DFT results

At the GGA-PBEsol level, LiO [P42/mnm] (at 6 GPa) shows a ⟨ε<sub>∞</sub>⟩ of 2.709, a polarization-averaged long-wavelength refractive index of 1.646 and a birefringence Δn (n<sub>e</sub> − n<sub>o</sub>) of -0.157.